Task: estimate the MS2 result for Si<sub>2</sub>GeN<sub>4</sub> (No. 11).
Answer: theoretical E<sub>gap</sub> 3.71 eV

Task: estimate the PBEsol+U result for Ba2CuO3 (Immm).
Answer: theoretical E<sub>gap</sub> 0.00 eV